First-principles data

crystal, space group, system, theory, remark, result, measured
TiVO3, R3c, -, B3LYP, -, calculated largest gap near EF 1.334 eV; calculated E_gap (HOMO-LUMO) 1.334 eV; maximum atom-resolved spin moment 2.246 μB, -
monoclinic In₇GaP₇Sb, Cm, "neutral P self-interstitial (Pᵢ), supercell size: 32 atoms", r²SCAN-L, -, calculated E_gap (HOMO-LUMO) 0.000 eV, -
chalcopyrite CuInS2, I-42d, -, HISS, -, calculated largest gap near EF 1.928 eV; calculated E_gap (HOMO-LUMO) 1.928 eV, "band gap 1.53 eV (chalcopyrite, 300 K)"
triclinic NbSe₂Cl₂, P1̄, "atomically thin sheet, layer number N = 1", vdW-DF3-opt1, -, E_vac − E_VBM 5.5 eV, -
tetragonal diplatinum silicide (Pt₂Si), I4/mmm, "Mg substituting for Si (MgSi), substituted fraction x = 1/8", DFT (r2SCAN), -, substitutional energy 0.5 eV, -
hexagonal Mg₄IrPdIn₂, P6̄m2, -, OFR2, -, "near-Fermi-level density of states (DOS, window half-width ≈ 0.2 eV) 0.500 states/eV per atom", -
tetragonal EuIr₂Si₂(100) surface, I4/mmm, 6.1-Å-thick slab, hybrid DFT (HSE06), -, total magnetic moment per atom 1.4 μB per atom, -
Mg2Cd2S2TeSe, Pm, -, DFT (r2SCAN), -, bulk modulus K 52 GPa, -
MnMo5Ru2C4N4, P3m1, close pair, r²SCAN+SOC, "doubtful: the cells may differ in a second way, such as a distortion that only some of them made, so their differences needn't come from the stated change", pairwise interaction energy ΔE_int (positive = repulsive) -0.533 eV, -
Ge2Si7C, R3m, "(11-20) surface, 5.6 Å film", DFT (r2SCAN), -, surface energy σ 1.1 J/m^2, -
monoclinic Cd₂SeTe, Pm, -, DFT (r2SCAN), -, lattice constant a 7.776 Å; b-axis length 4.497 Å; unit-cell edge length c 11.00 Å, -
monoclinic Ba₂OHI(100) surface, C2/m, 18.2-Å-thick slab, hybrid DFT (HSE06), -, surface energy σ 0.3 J/m^2, -
cubic perovskite rubidium cadmium trifluoride, -, "In substituting for Cd (InCd), substituted fraction x = 1/7", vdW-DF3-opt2, doubtful: it includes the strain energy of another functional's geometry, substitutional energy 0.3 eV, -
orthorhombic Sr₂Rh₅Sb₄, Fmmm, "Ge substituting for Sb (GeSb), substituted fraction x = 1/12", DFT (r2SCAN), doubtful: a reported test of magnetic order or of stability may not show what is said of it, substitutional energy -0.5 eV, -
MgIn2, C2/c, -, DFT (r2SCAN), -, "lattice constant a 6.448 Å; b-axis length 6.468 Å; unit-cell edge length c 14.01 Å; mass per unit volume 5.899 g cm⁻³; average nearest-neighbour interatomic distance 3.142 Å; ∠(a, c) of the conventional cell 101.8 °", -
tetragonal HfTi₄N₅(110) surface, I4/mmm, 8.6-Å-thick slab, hybrid DFT (HSE06), -, "near-Fermi-level density of states (DOS, window half-width ≈ 0.2 eV) 0.328 states/eV per atom", -
rhombohedral Mg₃InAlO₆, R3m, -, mBJ, -, calculated largest gap near EF 4.642 eV; calculated E_gap (HOMO-LUMO) 4.642 eV, -
2H-ScCuO₂, P6₃/mmc, "Si substituting for O (SiO), substituted fraction x = 1/16", vdW-DF2, doubtful: it includes the strain energy of another functional's geometry, substitutional energy 8.3 eV, -
rhombohedral MgBiO₃, R3̄, -, MACE-MPA-0 (machine-learned potential), -, heat of formation -1.8 eV/atom, -
Ti5WGe2Si2, Cmmm, "(010) surface, 8.7 Å film", DFT (r2SCAN), -, "near-Fermi-level density of states (DOS, window half-width ≈ 0.2 eV) 0.812 states/eV per atom", -
monoclinic PtTa₂S₄Se₂, C2/m, -, HSE06+D3(BJ), -, volume per atom 19 A^3/atom, -
rhombohedral Ga₃Al₂PSb₄(112̄0) surface, R3m, 4.2-Å-thick slab, HISS+SOC, -, calculated energy gap 2.1 eV, -
GaAl4As5, I-4m2, -, r²SCAN+D4, -, calculated energy gap 1.8 eV, -
Heusler TiFe₂Ga, -, -, DFT (PBEsol), -, "near-Fermi-level density of states (DOS, window half-width ≈ 0.4 eV) 0.907 states/eV per atom; spin polarisation near the Fermi level -53.36 %; maximum atom-resolved spin moment 0.580 μB", -
trigonal Au₆GeBi₂(0001) surface, P3̄m1, 11.6-Å-thick slab, HSE03, -, calculated energy gap 0.0 eV, -
orthorhombic NbRuAu(100) surface, Cmcm, 4.6-Å-thick slab, DFT (r2SCAN), -, E_vac − EF 4.4 eV, -
trigonal thallium(I) nitrite (TlNO₂), P3₁21, "(101̄0) surface, 6.4-Å-thick slab", DFT (LDA), -, E_vac − E_VBM 5.2 eV, -
alpha-vanadia(100) surface, -, 5.3-Å-thick slab, PET-OMAD-S (machine-learned potential), -, surface energy σ 0.3 J/m^2, -
trigonal NbW₂(101̄0) surface, P3̄m1, 7.8-Å-thick slab, r²SCAN+SOC, -, surface energy σ 3.4 J/m^2, -
tetragonal barium tungstate, -, "Gd substituting for Ba (GdBa), substituted fraction x = 1/4", DFT (PBEsol), -, total magnetization of the cell 6.096 μB; maximum atom-resolved spin moment 6.691 μB, -
cubic AuBiAs, P2₁3, "neutral Bi self-interstitial (Biᵢ), supercell size: 24 atoms", PBEsol+D3(BJ), -, "near-Fermi-level density of states (DOS, window half-width ≈ 0.4 eV) 0.392 states/eV per atom", -
orthorhombic Y₂ScAu(010) surface, Imm2, 12.7-Å-thick slab, DFT (LDA), doubtful: it includes the strain energy of another functional's geometry, surface energy σ 1.1 J/m^2, -